Simulation summary

tetragonal Nb$_2$Ti$_3$ZrN$_6$ (P4/mmm), +1.5% uniaxial strain along [100] | PBEsol | volume 10.3 A^3/atom
trigonal Cd$_2$BaP$_2$ (P$\bar{3}$m1), +1.6% biaxial strain in the (0001) plane | PBE | volume 26.6 A^3/atom
tetragonal Ni$_6$FeMn (P4/mmm) | PBEsol | volume 10.8 A^3/atom
orthorhombic ordered Ta$_5$Ge$_{1.5}$Si$_{1.5}$ (Fmm2), +3% uniaxial strain along [001] | PBE | volume 16.7 A^3/atom